orthorhombic Cu2Mg6Zn [Immm]; r2SCAN meta-GGA; reflectance at 450 nm 84 %; reflectance at 550 nm 85 %; reflectance at 633 nm 85 %; reflectance at 650 nm 85 %
tetragonal BiCaLa [I4/mmm]; r2SCAN+rVV10; reflectance at 450 nm 39 %; reflectance at 550 nm 36 %; reflectance at 633 nm 31 %; reflectance at 650 nm 30 %